Computed values

formula & symmetry & case & method & theoretical band gap [eV] \\
\hline
Sn2SSe & P4/mmm & cell parameters taken from Cd2SSe & revPBE & 0.0 \\